First-principles data

lanthanum ruthenium aluminum oxide LaRu₂AlO₆ (space group Pmn2₁), Ba_La defect, 1 in every 4 substituted | GGA-PBEsol | substitution energy 2.7 eV